DFT results

Within r2SCAN+D3(BJ), the (001) surface plane of orthorhombic Sr₂Sn (Pnma) (5.0 Å thick film) is found to have a vacuum work function of 2.0 eV.
Within HSE06, the (112̄0) surface plane of rhombohedral Ta₂W₂Mo (R3̄m) (9.0 Å thick film) is found to have a vacuum work function of 4.8 eV.
The (010) surface plane of orthorhombic Hf₂MoPtSi₂ (Pmc2₁) (15.4 Å thick film) was studied in r2SCAN+SOC, where its vacuum work function equals 4.3 eV.
The (110) surface plane of tetragonal Ba₂SrCa (P4mm) (16.9 Å thick film) was studied in r2SCAN, where its vacuum work function equals 2.6 eV.
Within HSE06, the (101) surface of Ti2Ag (I4/mmm) (8.4 Å film) is found to have a vacuum work function of 3.4 eV.
Within r2SCAN, the (001) surface plane of monoclinic Mg₄Y₃Cu₂ (C2/m) (7.6 Å thick film) is found to have a vacuum work function of 3.2 eV.
Within r2SCAN, the (001) surface plane of cubic BaCuSi (P2₁3) (13.1 Å thick film) is found to have a vacuum work function of 2.9 eV.
I replacing Se in a sheet of PtSSe (1/12 substitution) was studied in mBEEF (remark: doubtful), where its vacuum work function equals 5.3 eV.
Within r2SCAN+SOC, the (100) surface of MgRh2Zn2 (P4/mbm) (3.4 Å film) is found to have a vacuum work function of 4.3 eV.
Within r2SCAN, the (101̄0) surface plane of trigonal CoPtCu₄ (P3̄m1) (6.7 Å thick film) is found to have a vacuum work function of 4.8 eV.
The (11-20) surface of Ba2Ga3Si (P-6m2) (4.3 Å film) was studied in BLYP, where its vacuum work function equals 2.0 eV.
Within r2SCAN, the (0001) surface plane of rhombohedral Co₃Ga₂Al₂ (R3̄m) (19.2 Å thick film) is found to have a vacuum work function of 4.9 eV.
The (110) surface plane of tetragonal ScBiSe (P4/nmm) (8.1 Å thick film) was studied in r2SCAN+SOC, where its vacuum work function equals 3.7 eV.
The (001) surface plane of orthorhombic Sc₃GeTe₂ (Fddd) (12.0 Å thick film) was studied in LDA, where its vacuum work function equals 3.9 eV.
A slab model of the (110) surface of Hf₂RhZn (~9 Å thick, outermost Rh replaced by Cu) was studied in HSEsol, where its vacuum work function equals 4.4 eV.
The (100) surface plane of tetragonal YZrGe (P4/nmm) (12.4 Å thick film) was studied in PBEsol, where its vacuum work function equals 3.5 eV.
Within HISS, the (001) surface of Hf2Ta2NbC5 (I4/mmm) (11.2 Å film) (remark: doubtful) is found to have a vacuum work function of 3.4 eV.
The (001) surface plane of tetragonal MnGaGe (I4/mmm) (23.0 Å thick film) was studied in r2SCAN (remark: doubtful), where its vacuum work function equals 4.9 eV.
The (001) surface plane of orthorhombic Pd₆NiAl₂ (Fmmm) (12.0 Å thick film) was studied in r2SCAN, where its vacuum work function equals 4.8 eV.
The (10-10) surface of SrPd2Ga (P63/mmc) (3.8 Å film) was studied in PBEsol, where its vacuum work function equals 3.0 eV.
A slab model of the (100) surface of Hf₄Se (~8 Å thick, outermost Hf replaced by Zr) was studied in LDA, where its vacuum work function equals 3.1 eV.
Within SCAN+rVV10, the (100) surface plane of tetragonal NbSn₂ (I4/mcm) (10.3 Å thick film) is found to have a vacuum work function of 4.7 eV.
Within HSE06, a (11-20) film of CuCoS2 (about 12 Å thick (on the ordered crystal's own axes), with Ni for the outermost Co) (remark: doubtful: this k-mesh is coarse for a metal) is found to have a vacuum work function of 5.7 eV.
Within vdW-DF-cx, a (100) film of Hf2Si (about 10 Å thick, with Nb for the outermost Hf) is found to have a vacuum work function of 3.4 eV.